GeSi2 (Imma), at 6 GPa
functional: N12-SX
calculated E_gap: 1.03 eV

Rb2KTeH (P4/mmm), +1% uniaxial strain along [100]
functional: DFT-PBEsol
lowest zone-centre optic mode frequency (negative when imaginary): 39.46 1/cm
ε∞ (isotropic average): 4.012
n∞ (orientational average): 2.003

BaSrCa2Bi2O (I4mm)
functional: vdW-DF3-opt2
CBM effective mass: 0.14 mₑ

HfZrSnTe6 (P312)
functional: rVV10
V/N: 32.6 Å³ per atom

BaTiN2 (P4/nmm)
functional: DFT (LDA)
remark: doubtful
mh* (harmonic average over directions): 0.806 mₑ

LaCdSi (I41md)
functional: PET-OMAD-S (machine-learned potential)
formation energy from the elements: -0.46 eV atom⁻¹

Zr3MoRu2 (P4/mmm)
functional: DFT-HSE06
V/N: 17.5 Å³ per atom

LaFeSi3 (I4mm)
functional: HSE12s
calculated E_gap: 0.00 eV